Simulation summary

According to r2SCAN, SrMg5Ga2 in No. 71 has a colour CIELAB (L*) of 84, a colour CIELAB (a*) of 1, a colour CIELAB (b*) of -2 and a colour CIELAB (C*) of 3. According to r2SCAN, La2CoRhN in No. 123 has a colour CIELAB (L*) of 78, a colour CIELAB (a*) of 0.00, a colour CIELAB (b*) of 3 and a colour CIELAB (C*) of 3. According to r2SCAN, Y5Zn4Ga in No. 123 has a colour CIELAB (L*) of 77, a colour CIELAB (a*) of 0.00, a colour CIELAB (b*) of 0.00 and a colour CIELAB (C*) of 0.00. According to r2SCAN, Zr3CuZn2 in No. 123 has a colour CIELAB (L*) of 79, a colour CIELAB (a*) of 0.00, a colour CIELAB (b*) of 5 and a colour CIELAB (C*) of 5. At the r2SCAN level, Zr3RuZn2 in No. 164 shows a colour CIELAB (L*) of 79, a colour CIELAB (a*) of -1, a colour CIELAB (b*) of 8 and a colour CIELAB (C*) of 8. At the r2SCAN level, BaYZn2Ge2 in No. 164 shows a colour CIELAB (L*) of 73, a colour CIELAB (a*) of 2, a colour CIELAB (b*) of 9 and a colour CIELAB (C*) of 9. According to r2SCAN, Pt3Ag3Au in No. 176 has a colour CIELAB (L*) of 83, a colour CIELAB (a*) of 1, a colour CIELAB (b*) of 6 and a colour CIELAB (C*) of 6. According to r2SCAN, La2IrSn2 in No. 12 has a colour CIELAB (L*) of 73, a colour CIELAB (a*) of -1, a colour CIELAB (b*) of 0.00 and a colour CIELAB (C*) of 1.